Computed values

At the PBEsol level, AlAs10GaIn8 in Pm, monoclinic shows an excess enthalpy over a mechanical mixture of R3m In4GaAs5 and R3m In4AlAs5 of 0.533 meV per atom.